Compound & Space group & Case & Theory & Remark & Result \\
\hline
wurtzite GaN & P63mc & As on N's site next to P on N's site, charge +1, spin 1/2, about C1 symmetry, nucleus: Ga with 2 N at 1.87 Å, 1 P at 2.23 Å and 1 As at 2.30 Å, 2.3 Å from the atom with the most spin & PBEsol on HSE06 geometries & - & net spin within the atom's Voronoi cell 0.051 electrons \\
baddeleyite (zirconia) & - & defect pair of a Cl dopant on an O site and a Hf dopant on a Zr site (Cl$_{\mathrm{O}}$–Hf$_{\mathrm{Zr}}$), charge 0, spin 1/2, on the O site with 3 Zr at a mean 2.09 Å, about C1 symmetry, nucleus: Zr with 7 O at 2.06 to 2.29 Å, 3.12 Å from the atom with the most spin & HSE & - & net spin within the atom's Voronoi cell 0.173 electrons; PAW-sphere s spin population of the atom 0.011 electrons; site-projected net spin of p character (PAW sphere) 0.001 electrons; d-projected spin magnetization within the atom's PAW sphere 0.120 electrons; N$_f$↑ − N$_f$↓ in the atom's PAW sphere 0.001 electrons \\
theta-alumina & - & defect pair of a Si dopant on an Al site and a Si dopant on an Al site (Si$_{\mathrm{Al}}$–Si$_{\mathrm{Al}}$), charge -1, spin 1/2, on the Al site with 4 O at a mean 1.77 Å and the Al site with 6 O at a mean 1.93 Å, about Cs symmetry, nucleus: Si with 3 O at 1.67 to 1.70 Å and 1 Si at 2.23 Å, part of the defect and with the most spin & r²SCAN on HSE06 geometries & this charge is never the stable one & net spin within the atom's Voronoi cell 0.224 electrons \\
beta-silicon nitride & - & defect pair of a C dopant on a N site and a Mg dopant on a Si site (C$_{\mathrm{N}}$–Mg$_{\mathrm{Si}}$), charge 0, spin 1/2, on the N site with 3 Si at a mean 1.73 Å, about C1 symmetry, nucleus: Si with 3 N at 1.71 to 1.73 Å and 1 C at 1.91 Å, 1.91 Å from the atom with the most spin, the higher in isotropic coupling's size of 2 such & DD-PBE0 on HSE06 geometries & - & net spin within the atom's Voronoi cell 0.002 electrons \\
4H-silicon carbide & - & defect pair of a B dopant on a C site and a vanadium dopant on a Si site, 4H polytype, charge -1, spin 1/2, on the quasi-cubic site of C and the quasi-cubic site of Si, about Cs symmetry, nucleus: V with 3 C at 1.97 to 1.98 Å and 1 B at 2.00 Å, part of the defect and with the most spin & HSE & a mean over unlike nuclei or directions; sensitive to the k-mesh & net spin within the atom's Voronoi cell 1.013 electrons; PAW-sphere s spin population of the atom 0.009 electrons; site-projected net spin of p character (PAW sphere) -0.001 electrons; d-projected spin magnetization within the atom's PAW sphere 0.986 electrons \\
zinc-blende GaP & F-43m & Si on Ga's site next to Si on Ga's site, charge +1, spin 1/2, about C2v symmetry, nucleus: Ga with 4 P at 2.35 to 2.37 Å, 7.66 Å from the atom with the most spin, mean of 2 alike & PBEsol on HSE06 geometries & - & net spin within the atom's Voronoi cell 0.017 electrons \\
HfSiO$_4$ (hafnium silicate) & No. 141 & defect pair of a La dopant on a Hf site and a P dopant on a Si site (La$_{\mathrm{Hf}}$–P$_{\mathrm{Si}}$), charge +1, spin 1/2, about C2v symmetry, nucleus: Si with 4 O at 1.61 to 1.62 Å, 4.18 Å from the atom with the most spin, mean of 2 alike & PBEsol on HSE06 geometries & not a gapped ground state in this method & net spin within the atom's Voronoi cell -0.001 electrons \\
monoclinic HfO2 & P21/c & Ta on Hf's site next to interstitial H, charge -1, spin 1/2, about C1 symmetry, nucleus: Ta with 1 H at 1.79 Å and 7 O at 2.07 to 2.31 Å, part of the defect and with the most spin & PBEsol on HSE06 geometries & - & net spin within the atom's Voronoi cell 0.569 electrons \\
zinc-blende InP & F-43m & C on P's site next to a vacancy of P, charge +1, spin 1/2, about Cs symmetry, nucleus: In with 4 P at 2.55 to 2.59 Å, 4.11 Å from the atom with the most spin, mean of 2 alike & DD-PBE0 on HSE06 geometries & this charge is never the stable one & net spin within the atom's Voronoi cell 0.009 electrons \\
wurtzite aluminum nitride & - & defect pair of a C dopant on a N site and a Ca dopant on an Al site (C$_{\mathrm{N}}$–Ca$_{\mathrm{Al}}$), charge -1, spin 1/2, about C3v symmetry, nucleus: C with 3 Al at 1.92 Å and 1 Ca at 2.25 Å, part of the defect and with the most spin & r²SCAN on HSE06 geometries & - & net spin within the atom's Voronoi cell 0.708 electrons \\
hexagonal La2O3 & P-3m1 & N on O's site next to Si on La's site, charge +1, spin 1/2, on the O site with 6 La at a mean 2.73 Å, about Cs symmetry, nucleus: La with 6 O at 2.39 to 2.73 Å and 1 N at 2.41 Å, 2.41 Å from the atom with the most spin & HSE & this charge is never the stable one & net spin within the atom's Voronoi cell 0.059 electrons; PAW-sphere s spin population of the atom 0.007 electrons; site-projected net spin of p character (PAW sphere) 0.025 electrons; d-projected spin magnetization within the atom's PAW sphere 0.020 electrons; N$_f$↑ − N$_f$↓ in the atom's PAW sphere 0.011 electrons \\
zincite (zinc oxide) & - & Pt dopant on a Zn site (Pt$_{\mathrm{Zn}}$), charge -1, spin 1/2, about Cs symmetry, nucleus: Zn with 4 O at 1.98 to 1.99 Å, 2.85 Å from the atom with the most spin, mean of 2 alike & DD-PBE0 on HSE06 geometries & - & net spin within the atom's Voronoi cell 0.026 electrons \\
silicon-I & - & defect pair of a Si vacancy and interstitial Li (V$_{\mathrm{Si}}$–Li$_{\mathrm{i}}$), charge +1, spin 1, about C3v symmetry, nucleus: Si with 4 Si at 2.35 to 2.36 Å, 5.78 Å from the atom with the most spin, mean of 6 alike & PBEsol on HSE06 geometries & - & net spin within the atom's Voronoi cell 0.016 electrons \\
C-type yttrium oxide & - & defect pair of an O self-interstitial and an O self-interstitial (O$_{\mathrm{i}}$–O$_{\mathrm{i}}$), charge -1, spin 1/2, about C1 symmetry, nucleus: Y with 7 O at 2.22 to 2.47 Å, 2.31 Å from the atom with the most spin & PBEsol on HSE06 geometries & this charge is never the stable one & net spin within the atom's Voronoi cell 0.010 electrons \\
cassiterite (tin dioxide) & - & Mo dopant on a Sn site (Mo$_{\mathrm{Sn}}$), charge +1, spin 1/2, about D2h symmetry, nucleus: Mo with 6 O at 1.94 to 1.99 Å, part of the defect and with the most spin & r²SCAN on HSE06 geometries & - & net spin within the atom's Voronoi cell 0.814 electrons \\
HfZrO$_4$ (HZO) & No. 7 & defect pair of a La dopant on a Zr site and a Ta dopant on a Hf site (La$_{\mathrm{Zr}}$–Ta$_{\mathrm{Hf}}$), polar orthorhombic phase, Hf and Zr in alternate (001) planes, charge +1, spin 1/2, about C1 symmetry, nucleus: Hf with 7 O at 2.01 to 2.33 Å, 2.08 Å from the atom with the most spin & HSE & a lower, rearranged state exists & net spin within the atom's Voronoi cell -0.012 electrons; PAW-sphere s spin population of the atom -0.001 electrons; site-projected net spin of p character (PAW sphere) -0.001 electrons; d-projected spin magnetization within the atom's PAW sphere -0.012 electrons \\
zinc-blende SiGe & F-43m & interstitial vanadium (V, which isn't a vacancy), an ordered alloy, charge +1, spin 2, about Td symmetry, nucleus: Ge with 4 Si at 2.40 Å, 6.21 Å from the atom with the most spin, mean of 24 alike & HSE & the ground state is unsure; a mean over unlike nuclei or directions & net spin within the atom's Voronoi cell 0.004 electrons; site-projected net spin of p character (PAW sphere) 0.001 electrons \\
zircon (ZrSiO$_4$) & - & defect pair of a P dopant on a Si site and interstitial H (P$_{\mathrm{Si}}$–H$_{\mathrm{i}}$), charge -1, spin 1/2, about C1 symmetry, nucleus: Zr with 8 O at 2.20 to 2.36 Å, with the most spin & HSE & this charge is never the stable one & net spin within the atom's Voronoi cell 0.730 electrons; PAW-sphere s spin population of the atom 0.064 electrons; site-projected net spin of p character (PAW sphere) -0.003 electrons; d-projected spin magnetization within the atom's PAW sphere 0.575 electrons \\
germanium-I & - & interstitial Ti (Ti$_{\mathrm{i}}$), at the measured lattice, charge +2, spin 1, about C3v symmetry, nucleus: Ge with 4 Ge at 2.44 to 2.52 Å and 1 Ti at 2.92 Å, 2.92 Å from the atom with the most spin, mean of 3 alike & PBEsol on HSE06 geometries & - & net spin within the atom's Voronoi cell 0.080 electrons \\
zinc-blende gallium arsenide & - & defect pair of a Mg dopant on a Ga site and an As monovacancy (Mg$_{\mathrm{Ga}}$–V$_{\mathrm{As}}$), charge +1, spin 1/2, about C3v symmetry, nucleus: Ga with 3 As at 2.42 to 2.43 Å, with the most spin, mean of 3 alike & DD-PBE0 on HSE06 geometries & this charge is never the stable one; not fully relaxed & net spin within the atom's Voronoi cell 0.174 electrons \\